DFT results

Compound & Space group & Method & Volume per atom [Å^3/atom] \\
\hline
Y$_2$CuAgO$_4$ & P-6m2 & LDA & 15.3 \\